According to DFT-r2SCAN, Mg2LuAg in F-43m, cubic has a formation energy per atom of -0.14 eV/atom.

At the DFT-PBEsol level, Ti2W2C3 in Imm2, orthorhombic shows an electronic density of states near the Fermi level (within about 0.2 eV) of 0.410 states/eV per atom, a VRH shear modulus G of 177.9 GPa, a Young's modulus (Voigt–Reuss–Hill average) of 442.6 GPa, a Poisson's ratio (Voigt–Reuss–Hill average) of 0.244, a longitudinal sound speed in the polycrystalline material of 7.028 km/s and a polycrystalline shear wave velocity of 4.089 km/s.